Computed values

## B2 PdCu [Pm-3m]
hybrid DFT (HSE06) results
mean density of states in a window of roughly ±0.2 eV centred on EF: 0.207 states/eV per atom
avg. Fermi velocity vF: 9.837 10⁵ m/s

## Ag₂CaSrCl₆ [R3, No. 146]
DFT (r2SCAN) results
cell volume per atom: 26.9 Å³/atom

## Ga₄AlP₂As₃ [R3m, No. 160]
DFT (PBEsol) results
elastic constant C13: 36.61 GPa
elastic constant C33: 153.9 GPa
elastic constant C44: 40.24 GPa
Poisson's ratio (Voigt–Reuss–Hill average): 0.249
theoretical Vickers hardness (Hv, empirical model): 6.901 GPa
longitudinal sound velocity vl (polycrystalline): 5.487 km/s

## ordered Mg₃In₀.₅Al₀.₅ [P4/mmm, No. 123]
PET-MAD-S 1.6 (machine-learned potential) results
cell volume per atom: 21.4 Å³/atom